DFT results

B3LYP-D4/C-PCM with no outer waters run on [Bi(H2O)8]³⁺ complex in water, square-antiprismatic geometry, singlet state finished: shortest bond length from Bi to water = 2.504 Å, longest bond length from Bi to water = 2.530 Å